{"compound": "O vacancy with added 2 F near the interface of SiO2 on Si(001) (model 2)", "system": "at a depth of 5.2 Å in amorphous SiO2 from interface 1", "method": "HSE06", "remark": "one site in one model; shallow levels aren't counted", "stable charge state throughout the Si band gap [e]": 0.00}